DFT results

Crystal	Symmetry	Case	Theory	Remark	Result
monoclinic HfO2	-	Pd_i	r2SCAN with HSE06 band edges	a lower state may be missing; a charge may not be stable	0–0 transition energy for hole capture starting from charge state +1 2.95 eV; reorganization energy for hole capture by the q = +1 defect 1.32 eV; average phonon energy for hole capture in charge state +1 54 meV; HR factor S, lower limit (h⁺ capture, charge state +1) 24.6; classical energy barrier for hole capture by multiphonon emission at charge +1 0.51 eV; emission bandwidth at 300 K for hole capture by a center of charge +1 0.71 eV
cubic AlSb	-	Zr_Al	DD-RSH-CAM	this method missed its lab check on levels	ZPL of the conduction-band-to-defect transition (initial charge state +1) 0.96 eV; Franck-Condon shift d_FC for capture of an electron by a center of charge +1 0.08 eV; emission peak energy for radiative electron capture in charge state +1 0.88 eV; PL FWHM (300 K, electron capture, initial charge +1) 0.15 eV
beta-Si3N4	P63/m	Ca on Si's site	DD-RSH-CAM	-	ZPL of the conduction-band-to-defect transition (initial charge state -1) 4.45 eV; Franck-Condon shift d_FC for capture of an electron by a center of charge -1 1.62 eV; emission peak energy for radiative electron capture in charge state -1 2.83 eV; PL FWHM (300 K, electron capture, initial charge -1) 0.89 eV
α-Al2O3	R-3c	interstitial Ta	DD-RSH-CAM	a lower state may be missing; the guest may have taken a host atom's site; this method missed its lab check on levels	0–0 transition energy for hole capture starting from charge state +3 5.74 eV; reorganization energy for hole capture by the q = +3 defect 2.33 eV; peak emission energy E_em for hole capture at charge +3 (if radiative) 3.42 eV; emission bandwidth at 300 K for hole capture by a center of charge +3 0.97 eV
wurtzite AlN	P63mc	Ag on Al's site	HSE06	-	ZPL of the conduction-band-to-defect transition (initial charge state -1) 3.12 eV; Franck-Condon shift d_FC for capture of an electron by a center of charge -1 0.60 eV; average phonon energy for electron capture in charge state -1 76 meV; lower bound on the Huang–Rhys factor S for electron capture in charge state -1 7.9; classical barrier height E_b for radiationless electron capture at defect charge -1 2.63 eV; emission peak energy for radiative electron capture in charge state -1 2.52 eV
diamond cubic Si	Fd-3m	Nb on Si's site	HSE06	-	0–0 transition energy for hole capture starting from charge state -1 0.68 eV
zinc blende GaAs	#216	Bi_Ga	DD-RSH-CAM	-	0–0 transition energy for hole capture starting from charge state 0 0.83 eV
zinc-blende AlAs	F-43m	Ge on As's site	HSE06	not checked against measurements	ZPL of the conduction-band-to-defect transition (initial charge state 0) 1.64 eV; Franck-Condon shift d_FC for capture of an electron by a center of charge 0 0.34 eV; average phonon energy for electron capture in charge state 0 40 meV; lower bound on the Huang–Rhys factor S for electron capture in charge state 0 8.5; classical barrier height E_b for radiationless electron capture at defect charge 0 1.27 eV; emission peak energy for radiative electron capture in charge state 0 1.31 eV